First-principles data

[r2SCAN meta-GGA] Ag6SnSb (space group P-6m2, hexagonal) (remark: doubtful): energy of mixing from Ag3Sn and Ag3Sb in the P63/mmc structure = -0.151 meV/atom